Formula; Case; Functional; Remark; (0/-2) charge transition level above the a-In3GaZn2O8 VBM [eV]
Zn on Hf's site near the interface of amorphous HfO2 on amorphous In3GaZn2O8; 5.4 Å into the amorphous HfO2 from interface 1, at a site bonded to 6 O; DFT (r2SCAN); "one site in one model; involves a charge at which the stack's own anions bond to each other; the same calculation in HSE06 missed its lab check"; 0.37